spinel magnesium orthogermanate by DFT (PBEsol) -> isotropic aggregate VP 8.370 km s⁻¹, transverse sound velocity vt of the polycrystalline aggregate 4.807 km s⁻¹, Debye temperature from elastic constants 736.2 K [observed: longitudinal speed of sound = 8.54 km/s (spinel, polycrystal), transverse speed of sound = 4.9 km/s (spinel, polycrystal)]
GaAl2PSb2 in Cm by DFT (PBEsol) -> isotropic aggregate VP 5.025 km s⁻¹, transverse sound velocity vt of the polycrystalline aggregate 2.837 km s⁻¹, Debye temperature from elastic constants 318.2 K
InAl4PAs4 in Cm by DFT (PBEsol) -> isotropic aggregate VP 5.546 km s⁻¹, transverse sound velocity vt of the polycrystalline aggregate 3.088 km s⁻¹, Debye temperature from elastic constants 358.7 K
V6B3C in C2/m by DFT (PBEsol) -> isotropic aggregate VP 8.758 km s⁻¹, transverse sound velocity vt of the polycrystalline aggregate 4.936 km s⁻¹, Debye temperature from elastic constants 756.4 K
Ca2MgHg3O6 in C2/m by DFT (PBEsol) -> isotropic aggregate VP 3.961 km s⁻¹, transverse sound velocity vt of the polycrystalline aggregate 1.744 km s⁻¹, Debye temperature from elastic constants 234.2 K
LaRhGa4SiGe in P4mm by DFT (PBEsol) -> isotropic aggregate VP 4.543 km s⁻¹, transverse sound velocity vt of the polycrystalline aggregate 2.243 km s⁻¹, Debye temperature from elastic constants 284.6 K
Ta3V3SiGe2 in P-62m by DFT (r2SCAN) -> isotropic aggregate VP 5.745 km s⁻¹, transverse sound velocity vt of the polycrystalline aggregate 3.281 km s⁻¹, Debye temperature from elastic constants 439.2 K
Cd3AlGa2As3Se3 in Cm by DFT (PBEsol) -> isotropic aggregate VP 4.247 km s⁻¹, transverse sound velocity vt of the polycrystalline aggregate 2.243 km s⁻¹, Debye temperature from elastic constants 254.6 K